Calculated properties

| formula | symmetry | method | result |
|---|---|---|---|
| Gd₆NpO₁₂ | R3̄, rhombohedral | r2SCAN meta-GGA | ΔHf -3.68 eV per atom |
| TbFe₆Ga₆ | Immm, orthorhombic | r2SCAN meta-GGA | ωp 3.09 eV; rms Fermi velocity ⟨v_F²⟩^(1/2) 3.67 ×10⁵ m/s; ρ0 × λ 22.4 ×10⁻¹⁶ Ω m²; minimum plasma frequency 2.55 eV; largest principal plasma frequency 3.89 eV; ρλ product along the best axis 17.0 ×10⁻¹⁶ Ω m² |
| LiFe(AsO₄)(CO₃) | P1, triclinic | r2SCAN+U | Fe 3d orbital occupancy per atom 5.6; centre of gravity of the occupied Fe 3d states with respect to the top of the valence band -5.62 eV; C 2p orbital occupancy per atom 1.3; centre of gravity of the occupied C 2p states with respect to the top of the valence band -5.96 eV; As 4s orbital occupancy per atom 0.5; centre of gravity of the occupied As 4s states with respect to the top of the valence band -8.67 eV |
| Ca₂CuP₂ | C2/m, monoclinic | r2SCAN meta-GGA | ωp 0.78 eV; rms Fermi velocity ⟨v_F²⟩^(1/2) 2.45 ×10⁵ m/s; ρ0 × λ 247 ×10⁻¹⁶ Ω m²; minimum plasma frequency 0.56 eV; largest principal plasma frequency 1.05 eV; ρλ product along the best axis 170 ×10⁻¹⁶ Ω m² |
| KCdI2Br | P21/m | r2SCAN+rVV10 | principal EFG component Vzz at the K site 0.67 ×10²¹ V/m²; asymmetry parameter of the electric field gradient at K 0.63; magnitude of the K quadrupole coupling constant 0.976 MHz; highest-frequency K NQR line 0.519 MHz; principal EFG component Vzz at the Cd site -6.61 ×10²¹ V/m²; asymmetry parameter of the electric field gradient at Cd 0.32 |
| Pd₆InSn | P4/mmm, tetragonal | r2SCAN meta-GGA | imaginary part of the dielectric constant due to interband transitions at 3 eV 11; imaginary part of the dielectric constant due to interband transitions at 5 eV 5.1 |
| Ni5RuRh6 | Cmmm | r2SCAN + SOC | magnetocrystalline anisotropy K 0.92 MJ/m³; MAE 0.072 meV per magnetic atom; anisotropy field Ba 3.7 T; hardness parameter κ 1.72; upper bound on (BH)_max 77 kJ/m³; spin-only magnetisation 0.62 T |
| CaC2O4·3H2O | P-1 | r2SCAN+rVV10 | C45 1.4 GPa; C46 2.4 GPa; C56 -6.0 GPa |
| La₂Mg₆Zn₃ | P6̄2m, hexagonal | r2SCAN meta-GGA | reflectivity at 450 nm 56 %; reflectivity at 550 nm 66 %; reflectivity at 633 nm 66 %; reflectivity at 650 nm 66 % |
| Re₂SbO₆ | C2/c, monoclinic | r2SCAN meta-GGA | ΔHf -1.62 eV per atom |
| Co₄NiIn₅ | P4/mmm, tetragonal | r2SCAN meta-GGA | principal EFG component Vzz at the Ni site -0.52 ×10²¹ V/m²; asymmetry parameter of the electric field gradient at Ni 0.29; magnitude of the Ni quadrupole coupling constant 2.04 MHz; highest-frequency Ni NQR line 1.03 MHz |
| MgCu6Zn5 | Cmmm | r2SCAN meta-GGA | volume per atom 12.8 Å³ per atom |